With r²SCAN ΔSCF on r²SCAN+rVV10 geometries, we obtain for an N atom (in C4H12N2Sn; bonded to 2 C and Sn) of the adsorbed product of the step O-H* + O-Sn(NMe2)3* → (O)2Sn(NMe2)2* + HNMe2 (earlier: Sn(NMe2)4 binds at O-H and loses NMe2 as HNMe2) on hydroxylated monoclinic HfO2(-111), with 2.3 terminal OH and 2.3 bridging OH per nm² (coverage 0.76 per nm²) (remark: not checked against measurements; the product may have lower forms) a core-level N 1s binding-energy shift (relative to N bonded to 2 C and Sn in gaseous Sn(NMe2)4) of 0.18 eV, an initial-state part of the N 1s shift (relative to N bonded to 2 C and Sn in gaseous Sn(NMe2)4) of 1.09 eV and a final-state (screening) part of the N 1s shift (relative to N bonded to 2 C and Sn in gaseous Sn(NMe2)4) of -0.91 eV.